[scalar-relativistic PBE0] free pair of neutral chlorine and iodine atoms, b = 0 trajectory on the lowest electronic state found, as a function of relative translational energy (remark: not checked against measurements): r_min at 1000 eV = 0.592 Å, r_min at 3000 eV = 0.3979 Å
[rev-vdW-DF2] otherwise clean Si(001)-2×1, band of the Ge-Cl stretch of Cl bonded to Ge (one mode per cell) at the reacting site before the step H* + Cl* → HCl(g) (at neighbouring atoms of two dimers in one row (Si-H and Ge-Cl)), 2.4 nm² cell: mean length of the bonds involved in the stretch = 2.225 Å